According to PBEsol on HSE06 geometries, Nb on Hf's site next to interstitial O in monoclinic HfO2 (P21/c) (charge -2, spin 1/2, about C1 symmetry, nucleus: Nb with 8 O at 2.03 to 2.37 Å, part of the defect and with the most spin) (remark: transition-metal guests' couplings missed their lab check; the orbital term is left out, and may be large) has an anisotropic hyperfine constant b of ⁹³Nb (A∥ = a + 2b) of 92.5 MHz.